DFT results

Sc3Bi in No. 139 by r2SCAN => states at the Fermi level 0.54 per eV per atom
Ba2LaTi2O7 in No. 139 by r2SCAN+U => field gradient Vzz (Ba) -1.34 ×10²¹ V/m², field gradient's asymmetry (Ba) 0.61, quadrupole coupling size (Ba) 7.67 MHz, highest NQR line (Ba) 4.07 MHz, field gradient Vzz (La) -0.99 ×10²¹ V/m², field gradient's asymmetry (La) 0.43